H_i defect in amorphous In-Sn-Zn oxide, cation ratio In:Sn:Zn = 3:1:2, mean of the values at the individual sites | HISS + transition-state theory with r²SCAN prefactors (remark: a learned potential made the glass; not checked against measurements) | log10 of the proton hop rate (s⁻¹) to another O, lowest-barrier hop, charge state +1, 100 °C 5.0 | log10 of the proton hop rate (s⁻¹) to another O, lowest-barrier hop, charge state +1, 250 °C 7.3 | log10 of the proton hop rate (s⁻¹) to another O, lowest-barrier hop, charge state +1, 400 °C 8.5
indium gallium oxide (amorphous, 1 In per 2 Ga), O atom (bonded to 1 In and 2 Ga; 2.92 Å from the defect) at an O vacancy (charge 0; the missing O was bonded to 1 In and 2 Ga; nearest metals Ga at 1.6 Å, In at 1.7 Å, Ga at 1.9 Å, Ga at 3.0 Å and Ga at 3.4 Å) | HSE06 on r²SCAN geometries (remark: such values missed their lab check; a learned potential made the glass) | ¹⁷O QCC (C_Q) 5.60 MHz